PBE gives Li3 S1 Te3 V1 in R3m, No. 160 a heat of formation of -0.76 eV per atom. Measurements on Hf1 O2 (phase not stated) find a formation enthalpy of -1113.7 kJ/mol, or -3.8476 eV/atom. PBE gives Hf1 O2 in P4_2/nmc, No. 137 a heat of formation of -3.57 eV per atom.